Simulation summary

r2SCAN meta-GGA gives orthorhombic CaS₃Zr [Pnma, No. 62] a rms displacement along one axis at 0 K (Ca) of 0.054 Å, a rms displacement along one axis at 0 K (Zr) of 0.038 Å and a rms displacement along one axis at 0 K (S) of 0.050 Å. r2SCAN meta-GGA predicts that tetragonal CeOsSi [P4/nmm, No. 129] has a percent change of axes for 1 percent of volume (a) of 0.21 and a percent change of axes for 1 percent of volume (c) of 0.59.